Simulation summary

When BaIrO3 (space group Cmcm) is calculated with HSE06, the theoretical E_g (direct) is 0.80 eV. Measurements on BaIrO3 (9R, C2/m) find an optical gap of 0.15 eV (single crystal, approximate, gap opening below the 180 K magnetic transition).